GeBiSbTe₄ (No. 119) by vdW-DF-C09 => ΔH_f -0.02 eV/atom
PbSrRu₂O₆ (No. 44) by PBE => ΔH_f -1.39 eV/atom
Ga3AlAs2Sb2 (Cm) by PBEsol => ΔH_f -0.20 eV/atom
Zn₃Al₂S₆ (No. 146) by r²SCAN => ΔH_f -1.11 eV/atom
Ag₂Al₃ (No. 164) by PET-OMat-S (machine-learned potential) => ΔH_f 0.02 eV/atom
ScTaO₄ (No. 65) by r²SCAN => ΔH_f -3.46 eV/atom
KLaTi₂O₆ (No. 121) by MACE-MPA-0+D3(BJ) (machine-learned potential) => ΔH_f -3.25 eV/atom
Sc₃Co₄Ge₄ (No. 71) by PBE => ΔH_f -0.62 eV/atom
stannite-type Cu₂HgSiTe₄ by r²SCAN => ΔH_f -0.15 eV/atom
ScB₅N₆ (No. 155) by LDA (remark: doubtful: it includes the strain energy of another functional's geometry) => ΔH_f -1.26 eV/atom
TaNbCo6 (P-6m2) by rSCAN (remark: doubtful: it includes the strain energy of another functional's geometry) => ΔH_f -0.05 eV/atom
Mg3Se2Te (P63mc) by r²SCAN => ΔH_f -1.31 eV/atom